Calculated properties

compound	case	theory	remark	BE(Mo 3d5/2) relative to the Fermi edge with single-line experimental calibration [eV]	Mo 3d5/2 binding energy shift relative to the substrate peak [eV]
Mo(110), with half a layer of O in threefold hollows (2×1)	surface Mo atom (bonded to O and 10 Mo, and to 2 C of the adsorbate; 1.0 Å below the adsorbate-free surface's top heavy atom) beside intact adsorbed (benzene)(1,3-cyclohexadiene)ruthenium, coverage 0.89 per nm²	PBEsol ΔSCF on r2SCAN+rVV10 geometries	its lab check passed, but had no case like this; partly dissociated, with a bond stretched by over 18%; at best metastable, as a reacted form is lower	227.97	0.07